First-principles data

PBE+U predicts that rhombohedral Gd₂Au₆Zn₃ (space group R-3c) has an E_form of -0.54 eV atom⁻¹.